DFT results

formula; case; functional; remark; result
Mg₂HfZn₃; (101) film, approx. thickness: 12 Å, orientation: {310} (parent cubic basis); HSE12+SOC; -; vacuum work function 4.0 eV
D0c Pt₃Al; Cu dopant on an Al site (CuAl), 1 in every 8 substituted; OFR2; doubtful: it includes the strain energy of another functional's geometry; substitution energy 2.7 eV